Formula; Space group; System; Method; Result
ordered Al1.5In0.5O3; R3; neutral aluminum self-interstitial, periodic cell with 40 atoms; mBJ; largest spin moment on one atom 0.141 μB
Pb3SnTe4; Pm-3m; -; PBE; "shear modulus (Hill average) 24.54 GPa; Young's modulus (Hill average) 60.91 GPa; highest zone-centre vibration of the computed cell 74.01 cm⁻¹; Poisson's ratio (Hill average) 0.241; longitudinal speed of sound in a polycrystal 3.106 km/s; transverse speed of sound in a polycrystal 1.815 km/s"